crystal	system	functional	remark	net Ir growth per cycle (100 °C) [atoms/nm²]	net Ir growth per cycle (200 °C) [atoms/nm²]	net Ir growth per cycle (300 °C) [atoms/nm²]
(MeCp)Ir(CHD)/NH3 thermal ALD process for Ir on Ir(100)	doses: 10 Pa for 2 s then 100 Pa for 10 s, with 5 s purges, chd: 1,3-cyclohexadiene	a mean-field microkinetic model on rev-vdW-DF2 (worse than guessing on published processes)	this model missed its lab check; depends on steps whose barriers are unknown; the precursor already loosens a ligand as it lands; the model has no sink for the precursor's carbon, so any that stays limits growth; no growth of Ir, with solid C favoured; that may be false, as this functional puts deposition too far uphill	0.00	0.00	0.042